Calculated properties

211 MAX phase V₂AlC by r²SCAN → DOS within ~0.2 eV of EF 0.548 states/eV per atom
ordered CdS₀.₈Se₀.₂ in R3m by PBEsol → cell volume per atom 26 A^3/atom
AgNbO3 in P4/mbm, -2% biaxial strain in the (001) plane by PBEsol → εzz (z normal to the (001) plane) 1.022 %
GeCSi₂O₈ in C2 by HSE06@PBE → computed lowest direct bandgap 6.478 eV
Ti₂Nb₂CN₃ in Pmmm, +0.5% uniaxial strain along [010] by PBEsol → DOS within ~0.2 eV of EF 0.400 states/eV per atom, strain energy 0.446 meV atom⁻¹, uniaxial stress (tension positive) 3.180 GPa
CsCl-type RuSi, at 4.5 GPa by MACE-MPA-0 (machine-learned potential) → cell volume per atom 12 A^3/atom
CoPSe₃ in R3̄ by r²SCAN → DOS within ~0.2 eV of EF 0.355 states/eV per atom
IrNi₂Cu in Pmmm by SCAN → net magnetic moment μ 0.3 Bohr magnetons per atom
IrNiGeSi in Pm by PBEsol → average Ir-site bond length (10 nearest neighbors) 2.593 angstrom
Sr2TiRuO6 in I4/m by PBE (remark: doubtful) → cell volume per atom 12 A^3/atom
MgSnN₂ in R3m, +1% uniaxial strain along [0001] by PBE → strain energy 0.847 meV atom⁻¹, uniaxial stress (tension positive) 1.952 GPa
ScInO₃ in Pm3̄m by revPBE → formation energy -1.8 eV/atom
pyrite-type CdS₂ by HSE06@PBE → computed lowest direct bandgap 2.252 eV
SnSSe, 2D form, +2.25% uniaxial strain in its plane, at right angles to a shortest lattice vector by rev-vdW-DF2 → electron affinity 5.7 eV
Al₂BAs₃ in P3m1 by PBE → cell volume per atom 20 A^3/atom
Li6NCl3 in I4/m, on the lattice of Li6NBr3 by RPBE → computed bandgap energy 2.3 eV
MnSnCl₆ in R3 by rev-vdW-DF2 → computed bandgap energy 1.1 eV
ErHfC₄ in Pmmm by r²SCAN → DOS within ~0.2 eV of EF 0.442 states/eV per atom, spin polarization around the Fermi energy -56.19 %, max. atomic spin moment ms 2.703 Bohr magnetons
Mn5SiP3 in C2/c by PBE → net magnetic moment μ 0.8 Bohr magnetons per atom
PbSe in Fm-3m, on the lattice of SnSe by PBEsol → incompressibility 75 GPa [experimental value: unstrained PbSe (cubic, Fm-3m): bulk modulus = 54 GPa (from elastic constants)]
beta-quartz GeO₂ by PBEsol → computed bandgap energy 3.2 eV [experimental value: GeO2 (rutile, P42/mnm): optical gap = 5.35 eV (direct-allowed transition)]
ordered Sn₀.₂Si₀.₃Ge₀.₅ in R3m by PBEsol → formation energy 0.1 eV/atom
Pd₃Nb₂Se₈ in Pbam, -1% biaxial strain in the (001) plane by PET-MAD-S 1.6 (machine-learned potential) → strain energy 0.581 meV atom⁻¹, average in-plane stress (tensile positive) -0.400 GPa
RbCa₄AsO₃ in P6̄m2, +1.6% uniaxial strain along [0001] by PBE → strain averaged over the two transverse directions -0.147 %